Simulation summary

At the PBEsol level, monoclinic Ga2AlAs2N [Pm, no. 6] shows a formation energy of -0.30 eV atom⁻¹.
At the PBE level, the (111) surface of GdPt3 [Pm-3m] (9.4 Å film) shows a net magnetization of 1.78 Bohr magnetons per atom.